Calculated properties

r2SCAN+rVV10 gives a (111) slab of Ca5GeSe6 [No. 12] (top layer Ca2Se2, then CaGeSe2) a surface energy σ of 0.73 J/m^2.
DFT (r2SCAN) predicts that a (10-17) slab of hexagonal ZnTiO3 (top layer O, then Zn, O and Ti2O2) has an outward relaxation of surface O atoms relative to the slab center of -0.11 Å.